DFT results

Formula	Case	Functional	Remark	d$_{TS}$(H–N) of the bond formed in the reaction [Å]	d$_{TS}$(C–H) of the bond cleaved in the reaction [Å]	Lower limit on the imaginary-mode wavenumber at the TS [1/cm]
TiN (100), bare	reaction SiMe3Cl → C3H8ClSi* + H* (by C-H scission, with the H going to the surface's N; SiMe3Cl = chlorotrimethylsilane), 1.16 nm² cell	r2SCAN+rVV10	its electronic state is in doubt	1.26	1.53	1246